Simulation summary

1. orthorhombic TiSi₂ (Cmcm, orthorhombic), helium trapped by the silicon vacancy, energetically preferred site on the Si sublattice: RPBE on rescaled r2SCAN geometries (remark: not checked against measurements) log10 of the vacancies per host atom needed to trap half of the He (100 °C) -31.4, log10 of the vacancies per host atom needed to trap half of the He (400 °C) -17.9, log10 of the vacancies per host atom needed to trap half of the He (800 °C) -11.7
2. cubic AuAl₂ (Fm3̄m, cubic), helium trapped by the aluminum vacancy: PBEsol on rescaled r2SCAN geometries (remark: not checked against measurements; a site further from the vacancy may bind it more) log10 of the vacancies per host atom needed to trap half of the He (100 °C) -1.4, log10 of the vacancies per host atom needed to trap half of the He (400 °C) -1.3, log10 of the vacancies per host atom needed to trap half of the He (800 °C) -1.3